RPBE//rev-vdW-DF2 predicts that the reaction Ru(cymene)(tmm)* → Ru(cyclo[C(CH(CH3)2)CHCHC(CH2)CHCH])(tmm)* + H* on Ru(0001) precovered with 1.9 tmm per nm² (1.59 nm² cell, cymene: p-cymene, tmm: trimethylenemethane) (remark: the barrier may be too high, as the path starts above the reactants' lowest state; it binds differently on the clean surface) has a transition-state destabilization relative to the clean surface, both energies referenced to the gas (positive = less stable) of 2.03 eV.

optB88-vdW//rev-vdW-DF2 predicts that the surface reaction SiHCl3* → SiHCl2* + Cl* on CoSi (100), Co/Si-terminated, carrying 1.9 Cp per nm² beforehand (1.56 nm² cell) (remark: the same calculation in rev-vdW-DF2 missed its lab check on clean surfaces' barriers; DFT didn't follow the whole path; it binds differently on the clean surface; the clean surface's cell may differ in width) has a transition-state destabilization relative to the clean surface, both energies referenced to the gas (positive = less stable) of 0.51 eV.

rev-vdW-DF2 predicts that the reaction Ir(C2H4)2(acac)* → Ir(C2H4)(acac)* + C2H4* on Ir(211) precovered with 5.5 H per nm² (1.82 nm² cell, acac: acetylacetonate) (remark: this method missed its lab check on clean surfaces' barriers; DFT didn't follow the whole path; the clean surface's value is doubtful) has a transition-state destabilization relative to the clean surface, both energies referenced to the gas (positive = less stable) of 1.12 eV.

optB88-vdW//rev-vdW-DF2 gives the reaction Rh(CH2CHCHCH2)(Cp)* → Rh(CH2CHCHCH)(Cp)* + H* on Rh(111) precovered with 7.6 CO per nm² (1.57 nm² cell) (remark: the same calculation in rev-vdW-DF2 missed its lab check on clean surfaces' barriers; only an estimate, as no saddle converged; it binds differently on the clean surface) a transition-state destabilization relative to the clean surface, both energies referenced to the gas (positive = less stable) of 0.50 eV.